Calculated properties

Within r2SCAN+U, RbTlFeCrVO5(PO4) [C2/m] (remark: the magnetic order is undecided) is found to have a total magnetic moment per atom of 0.00 Bohr magnetons per atom.